* interstitial C at the asymmetric 31° grain boundary (-5 -3 4)/(-3 2 1) in θ-CuAl2, site ranked 3 of 95 from the most stable by a learned potential, 0.91 solute atoms per nm²: DFT-r2SCAN closest C-Al approach 2.02 angstrom, Voronoi cell volume of the C solute 9.8 Å^3